Simulation summary

## VSiC2 in #156
DFT-PBEsol results
formation energy: 0.11 eV per atom

## Ca2N in R-3m
DFT (LDA) results
formation energy: -1.22 eV per atom